{"compound": "hydroxylated m-HfO₂(1̄11) with 2.3 terminal and 2.3 bridging OH groups per nm²", "system": "band of the bend of OH bonded to two Hf (the higher in wavenumber of 2 such; 2 modes per cell) at the reacting site before the step O-H* + ZrCl4 → O-ZrCl3* + HCl, simulation cell of 1.3 nm²", "method": "GGA-PBEsol", "remark": "not checked against measurements", "per-cell infrared absorption intensity for light polarized normal to the surface [km/mol]": 0.7}